An O atom (bonded to 1 Ga and 3 Zn; 3.87 Å from the defect) at an O vacancy holding two H (charge +2; as one H on metal and a hydroxyl; the missing O was bonded to 2 Ga and 1 Zn; nearest metals Ga at 1.8 Å, Zn at 1.9 Å, Ga at 2.0 Å, Ga at 3.2 Å and Ga at 3.4 Å) in a-In–Ga–Zn–O with cation ratio In:Ga:Zn = 1:1:4 was studied in r2SCAN (remark: such values missed their lab check; a learned potential made the glass), where its quadrupole coupling C_Q of ¹⁷O equals 1.68 MHz and its field-gradient asymmetry η equals 0.76. Within B3LYP-D4/C-PCM, the first transition state in the aqueous oxidation of the Si-Si bond of Si(SiH3)(OH)2-SiH3 (a cluster model of silicon) by H2O2 with NH3 (3 further explicit waters, etchant at 1 mol/L, its parts already together, multistep oxidation; at this point: Si-O forms) is found to have a Si-Si distance (bond to the leaving group) of 2.353 Å, a magnitude of the imaginary frequency of 76 cm-1, a Si-O distance (forming bond) of 2.374 Å and an angle between the forming bond and the bond to the leaving group of 83 degrees. Within RPBE-D3//r²SCAN+rVV10, Fe(CO)5 adsorbed on hydroxylated α-Al2O3(0001), with 15.3 bridging OH per nm² (coverage 0.73 per nm², intact) (remark: not checked against measurements) is found to have an adsorption energy (negative if bound) of -0.65 eV. A Si atom (bonded to 4 Si at 2.34 to 2.36 Å; 2.6 Å from the defect's centre; 7.8 Å into the Si from the interface) at interstitial H (charge -1; 8.1 Å into the Si from the interface) in a stack of Si3N4 on (001)-oriented Si was studied in PBEsol ΔSCF on HSE06 geometries (remark: atoms' shifts narrowly missed their lab check; one small model of the interface; the frozen core made Si's shifts 12% too large in test molecules), where its core-level Si 2p binding-energy shift (relative to the same atom without the defect) equals -0.47 eV, its initial-state part of the Si 2p shift (relative to the same atom without the defect) equals -0.43 eV and its final-state (screening) part of the Si 2p shift (relative to the same atom without the defect) equals -0.04 eV. The reaction [C4H9O3P]H* + Hf(OtBu)4 → [C4H9O3P]Hf(OtBu)3* + tBuOH (Hf(OtBu)4 = tetrakis(tert-butoxo)hafnium) at a full inhibitor layer of butylphosphonic acid (bound by BuPO3H2 + OH* → PC4H10O3* + H2O; 3.3 per nm²), less one molecule per cell, on amorphous HfO2 with 6.7×10¹⁴ OH/cm² (1.19 nm² supercell) was studied in r²SCAN+rVV10 (remark: not checked against measurements; one patch of a glass that a learned potential made; other bonds change too), where its reaction energy (from the separated reactants to the adsorbed products) equals -1.15 eV and its reaction energy (from the separated reactants to the separated products) equals -0.34 eV. Within transition-state theory on ωB97M-V//r²SCAN+rVV10, the reaction O-H* + SiH3(NiPr2) → O-SiH2(NiPr2)* + H2 (SiH3(NiPr2) = (diisopropylamino)silane) on amorphous SiO2 with 4.1×10¹⁴ OH/cm² (1.45 nm² supercell, gas pressure 10 Pa) (remark: r2SCAN+rVV10 missed its lab check on sticking probabilities; one patch of a glass that a learned potential made; the adsorbed and transition states count from slightly different forms of the surface; the slab has a lower form; with estimated vibrations) is found to have a log10 of the rate constant of the reaction from the adsorbed state in s⁻¹ (250 °C) of -4.4. Within ωB97M-V//PBE0-D3(BJ), the gas-phase reaction RuCp(allyl)(CO) + H2 → RuCpH(CO) + propene (remark: not checked against measurements; oxidative addition wasn't searched) is found to have an activation enthalpy at 298 K (one step, from separated reactants) of 190.6 kJ/mol, a Gibbs energy of activation at 298 K and 1 bar (one step, from separated reactants) of 221 kJ/mol, a Gibbs energy of activation at 500 K and 1 bar (one step, from separated reactants) of 243 kJ/mol and a Gibbs energy of activation at 700 K and 1 bar (one step, from separated reactants) of 266 kJ/mol. Within r²SCAN-D4//ωB97X-D3(BJ), the gas-phase dissociative electron attachment e⁻ + IrMeCl2 → IrCl2⁻ + CH3 (remark: not checked against measurements) is found to have a thermochemical threshold energy at 0 K of -0.52 eV.